Calculated properties

According to r²SCAN, from the elastic constants, B4AsP3 [P3m1, #156] has a longitudinal sound speed of a polycrystal of 10.27 km/s, a shear sound speed of a polycrystal of 6.74 km/s and a Debye temperature from the elastic constants of 954 K.